Computed values

r2SCAN run on ScIn5Al6O18 in Pmc21 finished: volume = 9.7 Å³ per atom
r2SCAN with spin-orbit coupling run on Bi₂Sb₂PoSe₂ in R3̄m finished: inversion energy by r2SCAN (negative if inverted) = -1.05 eV
r2SCAN+rVV10 run on HoMnPS in P4/nmm finished: formation energy = -1.44 eV per atom
r2SCAN run on ScTi₆Mn₈AlH₂ in P4/mmm finished: net magnetic moment = 0.80 μB per atom
r2SCAN run on RuSb₂O₆(211) slab in P4₂/mnm finished: surface energy = 0.48 J/m²
r2SCAN run on La₃ScGe₃ in Cmce (remark: the magnetic order is undecided) finished: largest atomic moment = 0.21 μB, magnetisation = 0.04 T, size of the spin polarisation at Fermi level = 6 %, lead of parallel spins over the best other order = 0.0 meV per magnetic atom
r2SCAN+U run on Cu3SiO4 in I-42m finished: gain of a spin spiral over the lowest collinear order = 0.2 meV per magnetic atom
r2SCAN run on ZrTi2C in P63/mmc finished: formation energy = -0.53 eV per atom
r2SCAN run on La2ZnIn in Fm-3m finished: volume = 29.4 Å³ per atom
PBEsol+DMFT at 600 K with a fixed double counting, paramagnetic run on NbFe₆Al₅ in P2/m, double counting: fixed, bands: pbesol, kelvin: 600 finished: paramagnet's gap by DMFT = 0.0 eV, mass enhancement by DMFT = 2.10, electronic heat capacity coefficient γ by DMFT, per formula unit = 70.4 mJ/(mol K²), paramagnet's largest lasting local moment along one axis by DMFT = 0.85 μB, largest instantaneous local moment along one axis by DMFT = 1.89 μB
r2SCAN+rVV10 run on RhPtInSb in Pmma finished: shear modulus = 47.8 GPa, Young's modulus = 130 GPa
r2SCAN run on NiAl2GeO6 in R3, (10-17) surface (remark: may be polar) finished: surface energy = 1.91 J/m²
r2SCAN run on MnAl₃Ge in Imm2 finished: density = 4.21 g/cm³, energy above competing phases = 87 meV/atom, cohesive energy = 3.67 eV/atom, states at Fermi level = 0.34 per eV per atom
diffusion Monte Carlo on cohesion (with LDA's fixed nodes) run on Be₄P₂Te in I4̄m2 finished: cohesive energy by diffusion Monte Carlo = 3.57 eV per atom
r2SCAN+rVV10 run on AuScO in Pbam finished: computed band gap = 0.00 eV
r2SCAN run on Cs3Na2SiP3 in Cmce, (001) surface finished: surface energy = 0.09 J/m²